Calculated properties

MgGa2HfO6 in R3 by DD-r²SCANH => theoretical VBM–CBM gap 6.52 eV
Mg4Mo3WN8 in Imm2, -2% biaxial strain in the (001) plane by GW (G₀W₀@r²SCAN) => theoretical VBM–CBM gap 1.19 eV
Cu2HgGeS2Te2 in C2 by HSE06 => theoretical VBM–CBM gap 0.66 eV
Pt-Cu compound Pt4Cu3 in I4/mmm, #139, at the lattice parameters of Au4Cu3 by HSE06 (remark: doubtful: it relaxed to a cell whose proportions differ from the given one's by over 8%) => theoretical VBM–CBM gap 0.00 eV